Simulation summary

Calculations on an O atom (bonded to 2 In, 1 Ga and 1 Zn; 3.45 Å from the defect) at an O vacancy (charge 0; the missing O was bonded to 1 In and 3 Zn; nearest metals In at 1.6 Å, Zn at 1.8 Å, Zn at 2.2 Å, Zn at 2.6 Å and In at 3.2 Å) in amorphous-phase InGaZnO4 with HSE06 on r2SCAN geometries (remark: such values missed their lab check; a learned potential made the glass) yield a ¹⁷O quadrupolar coupling constant C_Q of -2.32 MHz.